Computed values

V2Ga5 in P4/mbm / r2SCAN meta-GGA / crystallographic density D_x 6.92 g/cm³ / energy relative to the most stable decomposition products -97 meV/atom / cohesive energy E_c 3.67 eV atom⁻¹ / N(E_F) 0.19 per eV per atom
F3 Li3 Mn1 O1 in P4/mmm, no. 123 / r2SCAN+U / magnetic moment 0.00 μB/atom
LiNi2Al in Fm-3m / r2SCAN meta-GGA / crystallographic density D_x 5.64 g/cm³ / energy relative to the most stable decomposition products 20 meV/atom / cohesive energy E_c 3.98 eV atom⁻¹ / N(E_F) 0.34 per eV per atom
ordered Ge0.5Si0.5O2 in I-4, no. 82 / r2SCAN meta-GGA / slope of wavenumber versus pressure for the highest mode at the Brillouin zone centre -8.61 cm⁻¹ per GPa / mode Grüneisen parameter of the highest-frequency zone-center phonon -0.23 / pressure coefficient of the highest-frequency Raman mode -8.61 cm⁻¹ per GPa / minimum Grüneisen parameter of zone-center modes above 50 cm⁻¹ -0.23 / bulk modulus B under hydrostatic conditions 27 GPa